{"compound": "Pb₂Cd₂CuAu", "space_group": "F222, #22", "system": "(110)-oriented surface, 4.8 Å thick film", "method": "revPBE+D3(BJ)", "remark": "doubtful", "density of states within about 0.2 eV of the Fermi level [states/eV per atom]": 0.437}
{"compound": "MnP-type nickel monosilicide", "system": "(100)-oriented surface, 10.4 Å thick film", "method": "DFT-LDA", "density of states within about 0.2 eV of the Fermi level [states/eV per atom]": 0.400}
{"compound": "Al₄CuRu", "space_group": "P4/mmm, #123", "system": "(101)-oriented surface, 10.0 Å thick film", "method": "GGA-PBEsol", "remark": "doubtful", "density of states within about 0.2 eV of the Fermi level [states/eV per atom]": 0.476}
{"compound": "D022-Ga₃Ti", "system": "(100)-oriented surface, 7.6 Å thick film", "method": "SCAN", "density of states within about 0.2 eV of the Fermi level [states/eV per atom]": 0.692}
{"compound": "VMn2Si", "space_group": "Fm-3m", "system": "(110) surface, 4.0 Å film", "method": "GGA-PBE", "remark": "doubtful", "density of states within about 0.2 eV of the Fermi level [states/eV per atom]": 0.735, "spin polarisation near the Fermi level [%]": -39.19, "largest spin moment on one atom [μB]": 2.138}
{"compound": "beta-manganese dioxide", "space_group": "P4₂/mnm, #136", "system": "(100)-oriented surface, 6.7 Å thick film", "method": "GGA-PBEsol", "remark": "not the ground state", "density of states within about 0.2 eV of the Fermi level [states/eV per atom]": 0.378, "spin polarisation near the Fermi level [%]": 87.64, "largest spin moment on one atom [μB]": 2.894}
{"compound": "CdI2-type iron(II) bromide", "space_group": "P-3m1, #164", "system": "free-standing 2D crystal, 4L", "method": "rVV10", "density of states within about 0.2 eV of the Fermi level [states/eV per atom]": 0.986, "spin polarisation near the Fermi level [%]": -100, "largest spin moment on one atom [μB]": 3.468}
{"compound": "ZrHf₂Se₄Te₂", "space_group": "C2/m, #12", "method": "vdW-DF-cx", "density of states within about 0.2 eV of the Fermi level [states/eV per atom]": 0.162}